Calculated properties

| formula | space group | system | method | remark | result |
|---|---|---|---|---|---|
| the second intermediate in the aqueous cleavage of the Si-Si bond of Si(SiH3)F2-SiH3 (a cluster model of silicon) by H2F3⁻ | - | 3 further explicit waters, etchant at 1 mol/L, associative path; at this point: with the bond broken and a new group on the center | ωB97M-V/SMD//B3LYP-D4 | - | intrinsic atomic orbital charge on the central Si 1.65 e; intrinsic atomic orbital charge on the leaving Si -0.27 e |
| atomic chlorine adsorbed on the clean (0001) facet of Ti | - | adsorbate density 0.84 nm^-2 | rev-vdW-DF2 | the program warned about an electronic state | shortest bond from adsorbate Cl to surface Ti 2.50 Å |
| gaseous ScOCl | - | name: chlorooxoscandium | ωB97X-D3(BJ) | - | Sc-O distance 1.658 Å; Sc-Cl distance 2.366 Å; Cl-Sc-O angle 129 degrees |
| cyclo[CH(SiI)CHCHCHCH]* → cyclo[CH(Si)CHCHCHCH]* + I* on Si-terminated PtSi(011) (b < a < c) | - | - | optB88-vdW//rev-vdW-DF2 | not checked against measurements | reaction energy (each species adsorbed separately) -0.11 eV |
| beta-trisilicon tetranitride | #176 | Zr_Si, M_tot = 1 μ_B at q = -1, M_tot = 0 μ_B at q = -2 | HSE06 | - | mass-weighted displacement ΔQ between the charge states (-1/-2) 2.34 amu^½ Å; largest displacement of an atom between the charge states (-1/-2) 0.23 Å |
| bare Si(100), with buckled dimers (p(2×2)) | - | one impact of a neutral 35 eV Ar atom, incident along the normal, on a line that passes 1.79 Å from Si at the top and 0.84 Å from Si 1.4 Å below the top, slab at 0 K, depths below the host's highest atom, negative above it | r²SCAN molecular dynamics | one trajectory, not a mean | kinetic energy of the slab (at 31.9 fs) 4.55 eV; kinetic energy of the slab (at 33.2 fs) 5.95 eV; kinetic energy of the slab (at 81.6 fs) 15.19 eV; kinetic energy of the slab (at 210.7 fs) 9.24 eV; kinetic energy of the slab (at 303.7 fs) 8.07 eV; kinetic energy of the slab (at 387.7 fs) 6.73 eV |
| clean Si(001)-2×1, with its top layer of Ge | - | reaction P (adatom) + Ge (top layer) → P (top layer) + Ge (adatom) (an adatom's exchange into the top layer), 2.36 nm² cell | transition-state theory on HSE06-D3(BJ)//r²SCAN+rVV10 | not checked against measurements; its electronic state is in doubt | log10 of the rate constant of crossing the barrier in s⁻¹ (400 °C) 7.7; log10 of the rate constant of crossing the barrier in s⁻¹ (600 °C) 8.9; log10 of the rate constant of crossing the barrier in s⁻¹ (800 °C) 9.6; log10 of the rate constant of crossing the barrier in s⁻¹ (1000 °C) 10.2 |
| loss of one O atom from adsorbed RuO2 to the Ru(0001) surface, leaving RuO* and O*, at an iodine precoverage of 5.9 atoms per nm² | - | surface cell area 1.02 nm² | r²SCAN+rVV10//rev-vdW-DF2 | this method puts whole depositions too far uphill | reaction energy (each species adsorbed separately) -0.69 eV |
| bare (110)-oriented tungsten surface | - | Cl atom (bonded to 3 W of the surface; one of 2 alike) of reacted WCl5 (split into Cl3W (on W) and 2 × Cl (on W)), 0.88 nm⁻² coverage | r²SCAN+rVV10 | other products may be lower | shortest bond length Cl-W (to the surface) 2.48 Å; longest bond length Cl-W (to the surface) 2.59 Å; height above the adsorbate-free surface's top heavy atom 2.0 Å |
| gas-phase reaction GeMe2(OH)2 → GeMe2(OH) + OH | - | - | r²SCAN-D4//PBE0-D3(BJ) | not checked against measurements | bond dissociation enthalpy at 298 K 433.1 kJ/mol |
| reaction Sc(CH3NCH2)(N(CH3)2)* → Sc(N(CH3)2)* + CH3NCH2* on Al/Sc-terminated Al3Sc(111) | - | - | rev-vdW-DF2 | - | Sc-C distance in the transition state (breaking bond) 2.81 Å; magnitude of the transition state's imaginary frequency (rigid slab) 69 cm-1; net Bader charge on the adsorbate in the transition state -0.91 e; zero-point correction to the forward barrier 0.00 eV |
| bare Pt(111) | - | surface Pt atom (bonded to 9 Pt, and to O of the adsorbate; 0.1 Å above the adsorbate-free surface's top heavy atom) beside the adsorbed product of the step MoO2Cl2 → MoO2Cl* + Cl*, coverage 0.94 per nm² | RPBE ΔSCF on r²SCAN+rVV10 geometries | its lab check passed, but had no case like this; the program warned about the relaxation's electronic state; the product may have lower forms | core-level Pt 4f7/2 binding energy (from the Fermi level, calibrated to one measured line) 71.25 eV; core-level Pt 4f7/2 binding-energy shift (relative to the substrate's own line) 0.19 eV |
| the reaction cyclo[CH(SiI2)CHCHCHCH]* → (Cp)* + SiI2* on Ru/Si-terminated CsCl-type RuSi(110) | - | - | optB88-vdW//rev-vdW-DF2 | not checked against measurements | reaction energy (each species adsorbed separately) 0.51 eV |
| alpha-Al2O3 | R-3c | Ge on Al's site | G₀W₀@r²SCAN + r²SCAN relaxation energies | a charge may not be stable; an unsure finite-size correction; the host's gap may be too narrow; not converged with the cell's size; not checked against measurements | transition level above valence band (-2/-3) 8.70 eV |
| reduced-density amorphous InGaZnO4 (ρ = 5.24 g cm⁻³) | - | Ga atom (bonded to 4 O; 3.52 Å from the defect) at an O vacancy holding one H (charge +1; as H on metal; the missing O was bonded to 1 In, 1 Ga and 1 Zn; nearest metals Ga at 1.6 Å, Zn at 2.1 Å, In at 2.5 Å, Zn at 3.0 Å and In at 3.6 Å) | LAK on r²SCAN geometries | such values missed their lab check; a learned potential made the glass | quadrupole coupling C_Q of ⁷¹Ga 11.0 MHz |
| aqueous [Ru(C6H5N3)(H2O)5]³⁺ | - | octahedral, doublet, ligand bound by 1 ring N, protonated at ring N; ligand, in any protonation state: benzotriazole | B3LYP-D4/C-PCM with no outer waters | - | bond length from Ru to the ligand's ring N 2.010 Å; shortest bond length from Ru to water 2.037 Å; longest bond length from Ru to water 2.084 Å |